Simulation summary

Compound & Symmetry & Case & Functional & Remark & Result \\
\hline
PrBi$_2$O$_4$I & P4/mmm & neutral I vacancy (VI), supercell size: 32 atoms, reference: pure elements & r2SCAN meta-GGA & - & formation energy 2.56 eV \\
RuAl8 & I4/mmm & (110) surface, 11.9 Å film & DFT-LDA & doubtful: it includes the strain energy of another functional's geometry & surface energy 1.30 J/m2 \\
HfTiS$_4$ & P2$_1$/m & - & r2SCAN+D3(BJ) & - & lattice constant a 8.378 Å; lattice constant b 3.529 Å; lattice constant c 8.443 Å \\
tavorite LiNiSO$_4$F & - & - & HSE06 hybrid DFT & - & theoretical widest gap near the Fermi level 5.658 eV; theoretical gap between filled and empty levels 5.658 eV; largest spin moment on one atom 1.788 μB \\